DFT results

amorphous In-Ga-Zn oxide (In:Ga:Zn = 2:3:1), O atom (bonded to 2 In and 1 Ga at 1.82 to 2.10 Å), defect-free, quenched sample 1 by HSE06 on r²SCAN geometries (remark: such values missed their lab check; a learned potential made the glass) => oxygen-17 quadrupolar coupling C_Q 5.67 MHz